{"formula": "amorphous InGaZnO4 (cooled at 3 K/ps)", "case": "O atom (bonded to 3 Ga at 1.86 to 1.93 Å), defect-free, quenched sample 2", "xc": "LAK on r2SCAN geometries", "remark": "such values missed their lab check; a learned potential made the glass", "quadrupole coupling C_Q of ¹⁷O [MHz]": 5.90}